Calculated properties

- Al2CuTc in No. 123, (211) face: r²SCAN surface energy 2.13 J m-2